Calculations on tetragonal KNaAmTaO5 (P4/nmm, no. 129) with r2SCAN shifted to the HSE06 gap yield a refractive index at long wavelengths of 1.81, an electronic permittivity of 3.28, a refractive index at 589 nm of 1.84, a birefringence at long wavelengths of 0.019, a birefringence at 589 nm of 0.024 and a Abbe number of 48.
With r2SCAN+rVV10 shifted to the HSE06 gap, we obtain for monoclinic LaGaTe2 (P21/m, no. 11) a refractive index at 589 nm (along b) of 4.27, a refractive index at 589 nm (at 3° from c) of 4.53 and a refractive index at 589 nm (nearly perpendicular to the bc plane) of 4.92.